Calculated properties

We ran DD-PBE0 on HSE06 geometries on nickel replacing hafnium (NiHf) in m-hafnium oxide (charge +1, spin 1/2, about C1 symmetry, nucleus: O with 1 Ni at 1.87 Å and 3 Hf at 2.18 to 2.31 Å, 3.82 Å from the atom with the most spin) (remark: a lower, rearranged state exists; the ground state is unsure) and found that its isotropic ¹⁷O hyperfine constant A$_{iso}$ is 5.22 MHz, its ¹⁷O anisotropic hfi parameter (A∥ − a)/2 is 2.39 MHz, its eQV_zz/h at the ¹⁷O nucleus is -7.71 MHz and its net unpaired spin inside the atomic Voronoi polyhedron is -0.014 electrons. When boron replacing silicon paired with carbon replacing oxygen (BSi–CO) in alpha-quartz silica (space group No. 154) (charge -1, spin 1, about C1 symmetry, nucleus: O with 2 Si at 1.60 to 1.64 Å, 2.84 Å from the atom with the most spin) is calculated with r2SCAN on HSE06 geometries (remark: in a test radical the isotropic part was over 25% off the all-electron value), the isotropic ¹⁷O hyperfine constant A$_{iso}$ is -4.17 MHz and the ¹⁷O anisotropic hfi parameter (A∥ − a)/2 is -2.29 MHz.